DFT results

r²SCAN+rVV10, against HSE06's band edges run on K3BiS3 (P213), interstitial H finished: defect's donor level, below the conduction-band bottom = 1.53 eV, defect's acceptor level, above the valence-band top = 2.49 eV, defect's deepest level, from the nearer band edge = 1.53 eV
a hydrogen-like model (on r²SCAN's band mass) run on KN3Zr2 (No. 139), V_N center (remark: a hydrogen-like estimate) finished: defect's donor level, below the conduction-band bottom = 0.01 eV